- TlCuO [No. 119]: DD-r2SCANH with spin-orbit coupling DD-r²SCANH E_g(min. direct) − E_g(fundamental) 0.25 eV
- GdBi2AuO6 [P2/m]: r2SCAN E_form -1.67 eV atom⁻¹
- GaAs, doped with 10^18.02 cm⁻³ Be, grown at 800 °C with anion share 0.15: HSE (33% exact exchange) defect energies in mass action (remark: an upper limit) log₁₀(compensating charge density/cm⁻³) 12
- Pt4Si [No. 140]: r2SCAN E_form -0.39 eV atom⁻¹
- cadmium ejected from its lattice site in GaAs under an applied strain of +1.5%: VASP (LDA) displacement threshold energy 7.39 eV, min. incident e⁻ energy for displacement 294 keV, formation energy of the Frenkel defect 3.45 eV, activation energy E_a for return to the lattice site 0.250 eV
- ZnTe with 10^16.9 silver dopant atoms per cubic centimetre, synthesized at 620 °C with the anion share set to 1: HSE (33% exact exchange) with PBEsol spin-orbit shift acceptor ionisation energy 0.0865 eV
- Be2Al3As3I4 [No. 20]: HSE06+D3 calculated direct gap E_g^dir 2.55 eV, ρ 4.41 g/cm^3, decomposition energy (negative if stable) 30 meV/atom
- Ba2Rh9B6 [No. 191]: PBE net magnetization 0.00 Bohr magnetons per atom
- silicon dimer functionalized with H3CO– (left) and –CH3 (right) at a strain of +1%: PBE strain and steric energy 0.21 eV per dimer, ionization potential 3.60 eV
- CaScPd2 [No. 225], (111) slab: r2SCAN+rVV10 specific surface energy 1.24 J/m²
- Ta7Mo2Bi [P4/nmm], (001) surface: r2SCAN+rVV10 vacuum work function 4.25 eV
- Ag film deposited at 0.5 ML/s on the Pd(100) substrate held at 285 K: PBE hop and exchange barriers with kinetic Monte Carlo fraction of atoms intermixed into the seed by exchange 0.0 %
- Th5Ge2S3 [No. 139], (001) slab: PBE vacuum work function 2.26 eV
- Ge: germanium with 1 B, 1 Sn and 2 H added, and 3 Ge removed, in charge state −1, structure 364c63: our DFT code (PBEsol) energy relative to the initial configuration -1.52 eV
- PbBr3 [P21/c]: r2SCAN+rVV10 E_form -0.74 eV atom⁻¹
- Er2Co2Pb [No. 65]: r2SCAN average volume per atom 20.7 A^3/atom